Computed values

Task: estimate the r²SCAN result for diffusion of the B interstitial or interstitialcy along the Σ19 (331)[1-10] symmetric tilt grain boundary in diamond-cubic Si (charge state 0) (remark: not checked against measurements).
Answer: E(segregated defect) − E(same defect in bulk Si) -1.02 eV